Computed values

| Crystal | Symmetry | Case | Theory | Remark | Result |
|---|---|---|---|---|---|
| CoPO4 | Pnma | As substituting for P, 25% As | r2SCAN | not the ground state | net spin moment of the cell 16 μB; largest spin moment on one atom 3.037 μB |
| tetragonal nickel dicyanamide | No. 136 | substitutional B impurity at the C site (BC), 1 in every 16 substituted | PBEsol | - | net spin moment of the cell 9 μB; largest spin moment on one atom 1.651 μB |
| tetragonal strontium titanate | - | substitutional Mn impurity at the Ti site (MnTi), 1 in every 8 substituted | PBEsol | - | net spin moment of the cell 3 μB; largest spin moment on one atom 2.416 μB |
| Ba3SrNb2O9 | P-3m1 | Hf substituting for Nb, 1 in 4 | r2SCAN+D3(BJ)-ATM | - | net spin moment of the cell 1 μB; largest spin moment on one atom 0.297 μB |
| tetragonal platinum(II) sulfide | - | substitutional vanadium impurity at the Pt site, 1 in every 16 substituted | HSE06 | doubtful | net spin moment of the cell 3 μB |
| chalcopyrite AgInSe2 | I-42d | As substituting for Se, 1 in 20 | r2SCAN+D3(BJ) | doubtful: the moment doesn't fit the electron count, so bands are partly filled on this k-mesh | net spin moment of the cell 0.780 μB; largest spin moment on one atom 0.234 μB |
| monoclinic K4H4Se2Mo5O23 | No. 5 | substitutional N impurity at the O site (NO) (site 1 of 24), 1 in every 46 substituted | LDA | - | net spin moment of the cell 1 μB; largest spin moment on one atom 0.792 μB |
| BaHfN2 | P4/nmm | Ge substituting for N (6-fold site), 1 in 16 | LDA | doubtful: the moment doesn't fit the electron count, so bands are partly filled on this k-mesh | net spin moment of the cell 0.556 μB; largest spin moment on one atom 0.142 μB |